DFT results

O8Pb2Ti3 [C2/m, #12], zinc in an interstitial position; r²SCAN+rVV10, against HSE06's band edges; donor CTL below the CB minimum 0.18 eV; trap depth of the deepest defect level, relative to the nearest band edge 0.34 eV
AuN4Ti5 [P6_3/mmc, #194]; r²SCAN; compression modulus 239 GPa
In8SbAs7 [F-43m]; r²SCAN+rVV10; formation enthalpy -0.3 eV atom⁻¹
Mg3P2 [Ia-3, #206], germanium atom occupying a phosphorus lattice site; the study of a defect in HSE06 (with r²SCAN+rVV10's lattice and size correction); donor level below the CBM (HSE06) 1.72 eV; defect acceptor charge transition level (CTL) relative to EV from the HSE06 hybrid functional 1.07 eV; deepest defect level from the nearest band edge (HSE06) 1.07 eV
CoNi7Si8 [P-1, #2], boron in an interstitial position; PBEsol; binding energy (BE) of one additional B atom -1.53 eV; volume occupied by a single inserted B atom 4.5 Å3; change in the cell's net magnetic moment due to a single boron interstitial 0.00 μ_B
CuAu-I ordered InGaAs2 [P-4m2]; r²SCAN+rVV10; formation energy E_f of the most favorable swap defect between two different elements -0.11 eV
HgMgS4Zn2 [I-42m, #121], (110) facet; r²SCAN (remark: on (110), next to Hg and S); r2SCAN activation energy for H2 dissociation from the gas phase 1.03 eV; dissociation barrier of adsorbed H2 (r2SCAN) 1.10 eV; ETS for H2 dissociation in r2SCAN 1.03 eV; E_ads(dissociated H2, adjacent fragments, r2SCAN) 0.25 eV
Ce2Ge7Ir12 [P-6, #174]; r²SCAN; formation enthalpy -0.5 eV atom⁻¹
α-P4Ru; r²SCAN+rVV10; formation enthalpy -0.5 eV atom⁻¹
Ti2CuIn [P4/mmm], (110) surface; r²SCAN+rVV10; work function 4.0 eV
Mn2Pd5Au5 [C2/m]; r²SCAN+rVV10; V/N 16 Å³ per atom
ZrSi2-type Ge2Hf; r²SCAN+rVV10; D_calc 10.18 g/cc; formation energy with respect to competing phases -35 meV per atom; energy of cohesion 5.45 eV atom⁻¹; electronic density of states at the Fermi level N(EF) 0.26 per eV per atom
K8Ag8Bi7AlCl40 [P-1], (112) surface; r²SCAN; valence band maximum below the vacuum level 6.3 eV
AlNi6Si [Fm-3m, #225]; r²SCAN; highest magnetic moment on any atom 0.25 μ_B; volume magnetization μ0M 0.16 T; magnitude of the spin polarisation of the Fermi-level density of states 67 %; FM stabilisation energy against the most favourable competing order 9 meV per magnetic atom
SnTe2 [P-3m1, #164], (01-12) facet; vdW-DF3-opt2; surface energy γ 0.3 J/m2
AlCo2Si2 [P-3m1, #164], boron in an interstitial position; r²SCAN (remark: with one Al atom pushed out of its site, with the framework broken); binding energy (BE) of one additional B atom -1.66 eV
BaPd3Ga2 [P6/mmm], neutral Pd vacancy; r²SCAN with the RPA's correction; RPA-corrected palladium vacancy formation energy 1.93 eV
Ca3P2 [C2/m, #12]; HSE06; computed band gap 2.4 eV
ilmenite-type MgO3Sn [R-3, #148]; HSE06; computed direct band gap 4.77 eV
MoTa5 [P4/mmm, #123], (102) facet; LDA; work function 4.6 eV
GaO3Ta [R-3, #148]; r²SCAN+rVV10; E_exf (no vdW term) 4.1 meV Å⁻²
Nb5S4 [I4/m, #87], (110) facet; RPBE; adsorption energy of atomic hydrogen at the GGA-RPBE level 0.01 eV
Rb2Te3 [Pnma, #62], (310) facet; r²SCAN+rVV10; surface energy γ 0.3 J/m2
TiNb7Ga24 [P4/mmm]; r²SCAN; V/N 16 Å³ per atom